Simulation summary

Task: estimate the hybrid DFT (HSE06) result for a free-standing 2D crystal of MoVSe<sub>2</sub>Te<sub>2</sub> (space group Pm) (2 layers thick).
Answer: calculated band-gap energy 0.00 eV

Q: What does DFT-PBEsol give for a (11-20)-oriented HgGaSbTe surface (space group R3m) (8.9 Å thick)?
A: The calculated band-gap energy is 0.74 eV.

Task: estimate the DFT (LDA) result for a (001)-oriented Sc<sub>3</sub>Se surface (space group Cmcm) (8.5 Å thick).
Answer: calculated band-gap energy 0.00 eV

Task: estimate the DFT (LDA) result for the (11-20) surface of Hf4AuGeN2 (space group P-6m2) (8.0 Å film).
Answer: calculated band-gap energy 0.00 eV

Q: What does DFT (LDA) give for Sc<sub>3</sub>Zn<sub>2</sub>Ga (space group P-3m1)?
A: The calculated band-gap energy is 0.00 eV.

Task: estimate the hybrid DFT (HSE06) result for BaLaAl2Ge2 (space group P-3m1).
Answer: calculated band-gap energy 0.00 eV

Task: estimate the hybrid DFT (HSE06) result for Sc<sub>2</sub>Te<sub>3</sub> (scandium sesquitelluride) (space group R-3).
Answer: calculated band-gap energy 0.98 eV

Q: What does PBE0@PBE give for SnGeSi<sub>2</sub>O<sub>8</sub> (space group P1)?
A: The calculated band-gap energy is 5.98 eV.